Calculated properties

Calculations on Al substituting for Ge in Hf3Ge2 (P4/mbm) (1 in 12) with PBEsol yield a lattice parameter a of 7.113 Å, a c of 3.653 Å, a ⟨d⟩ from the doped site to its 9 NNs of 2.782 Å and a ΔV_atom/V_atom of 0.357 %.

Calculations on Rb2Sn4Cl5Br5 (Cm) with PBE yield an atomic volume of 34 Å³/atom.

With PET-OMat-S (machine-learned potential), we obtain for monoclinic Sn2Pb6Se5Te3 (No. 6) an E_form of -0.5 eV/atom.

Calculations on a Hg atom occupying an Al lattice site (Hg_{Al}) in rhombohedral In2GaAlO6 (No. 146) (1 of 4 replaced) with r2SCAN0 yield a theoretical largest energy gap near the Fermi level of 2.176 eV, a theoretical E_gap (HOMO-LUMO) of 0.000 eV, a total magnetic moment per cell of 1 μB and a largest on-site spin moment of 0.181 μB.

Calculations on monoclinic LuFeAlO4 (No. 8) with r²SCAN yield a largest on-site spin moment of 3.649 μB.

Calculations on the (100) facet of orthorhombic Ag3PS4 (No. 31) (3.8 Å thick layer) with r²SCAN yield an average distance from each atom to its closest neighbor of 2.171 Å, a separation of the film's two opposite outermost atomic planes of 3.471 Å and a shortest interatomic distance of 1.995 Å.

With PBE0@PBE, we obtain for a 2D form of trigonal Hf3Se5S (No. 157) (2-layer-thick film) a theoretical Eg of 2.1 eV.

Calculations on monoclinic Sc2GeSiO7 (No. 8) with PBE (remark: doubtful) yield a hole eff. mass (directional harmonic avg.) of 2.992 m_e.

Calculations on the (11-20) surface of BeZn3S3Se (P3m1) (5.6 Å film) with PBEsol yield an ionization potential of 6.1 eV.

With PBE+D3(BJ), we obtain for a Ge atom occupying an As lattice site (Ge_{As}) in tetragonal LiBeAs (No. 129) (1 of 8 replaced) (remark: doubtful: it includes the strain energy of another functional's geometry) a substitution energy E_sub of 1.3 eV.

Calculations on tetragonal Na2BrCl (No. 123) with PBE yield a total (electronic + ionic) dielectric constant of 8.

Calculations on tetragonal TaZrCu (No. 107) with PBEsol yield an average DOS within approximately ±0.4 eV of the Fermi level of 0.883 states/eV per atom.

Calculations on the (010) facet of orthorhombic Hf4ZrN5 (No. 71) (4.5 Å thick layer) with r²SCAN yield an average DOS within approximately ±0.2 eV of the Fermi level of 0.466 states/eV per atom.

Calculations on the (010) facet of orthorhombic VCoSi (No. 62) (8.8 Å thick layer) with PBE yield an average DOS within approximately ±0.2 eV of the Fermi level of 1.199 states/eV per atom.

Experiment gives SiO2 (phase not stated) an electron affinity of 0.9 eV. Calculations on the (0001) surface of alpha-quartz SiO2 (P3121) (9.2 Å film) with BLYP yield a CBM depth below vacuum of 4.7 eV.

With r²SCAN, we obtain for a slab model of the (110) surface of IrAl (approx. thickness 11 Å, W instead of the outermost Al) a theoretical Eg of 0.0 eV.

With r2SCAN+D3(BJ), we obtain for Sb8S6Te5Se (Pm) a crystallographic density Dx of 5.401 g/cm3, an average distance from each atom to its closest neighbor of 2.630 Å, a lattice parameter a of 11.60 Å, a unit cell dimension b of 4.026 Å, a c of 12.41 Å and a conventional unit cell angle β of 92.36 degrees.

Calculations on the (0001) facet of hexagonal Mn3Sn (No. 194) (4.2 Å thick layer) with LDA yield a magnetization M of 2.4 Bohr magnetons per atom.

Measurements on CoSi (P213) find a work function of 4.87 eV (polycrystal). With PBEsol, we obtain for the (001) facet of B20 CoSi (No. 198) (8.8 Å thick layer) a WF of 4.6 eV.

Calculations on the (110) facet of tetragonal ZrTaC2 (No. 123) (6.9 Å thick layer) with PBE yield an average DOS within approximately ±0.2 eV of the Fermi level of 0.289 states/eV per atom.

Calculations on the (010) facet of monoclinic Zn4S3Se (No. 8) (3.8 Å thick layer) with PBE0@PBE yield a theoretical smallest valence-to-conduction band gap at the same k-point of 4.909 eV.

Calculations on a neutral S vacancy defect (Vac_{S}) (site 2 of 2) in a sheet of Zr2S2SeTe (36-atom simulation cell) with BLYP yield a WF of 4.5 eV.

Calculations on the (11-20) facet of hexagonal MoP (No. 194) (8.0 Å thick layer) with r²SCAN (remark: doubtful: it includes the strain energy of another functional's geometry) yield a specific surface energy of 2.3 J/m².

Calculations on the (110) facet of NaCl-type LiH (4.2 Å thick layer) with rSCAN yield an ionization potential of 4.2 eV.

Calculations on hexagonal Al4P2S3 (No. 187) with PET-MAD-S 1.6 (machine-learned potential) yield an E_form of -0.6 eV/atom.

In the lab, CsCl (Fm-3m) shows a = 7.02 Å (rocksalt). Calculations on rock-salt CsCl with r²SCAN yield a lattice parameter a of 7.003 Å.

Calculations on ThCr2Si2-type YIr2Si2 with r2SCAN+rVV10 yield an average DOS within approximately ±0.4 eV of the Fermi level of 0.291 states/eV per atom.

Calculations on SnGe2SiO8 (Pmmm) with rigid-ion Morse (force field) yield a bulk modulus of 269 GPa.

Calculations on MgZn3Si4N8 (R-3m) with PBEsol yield a hole eff. mass (directional harmonic avg.) of 0.742 m_e.

Calculations on a Si atom occupying a Sb lattice site (Si_{Sb}) in monoclinic In3AlSb2As2 (No. 5) (12.5% Si substitution) with r²SCAN yield a lattice parameter a of 13.81 Å, a unit cell dimension b of 6.202 Å, a c of 6.187 Å, a ⟨d⟩ from the doped site to its 4 NNs of 2.565 Å and a ΔV_atom/V_atom of -1.534 %.

Calculations on the (010) facet of orthorhombic IrPdGe2 (No. 26) (18.6 Å thick layer) with r²SCAN yield an average distance from each atom to its closest neighbor of 2.464 Å, a separation of the film's two opposite outermost atomic planes of 17.50 Å and a shortest interatomic distance of 2.430 Å.

Calculations on a Si atom occupying a N lattice site (Si_{N}) in rhombohedral Li5NCl2 (No. 166) (1 of 4 replaced) with PBEsol yield a substitution energy E_sub of 3.5 eV.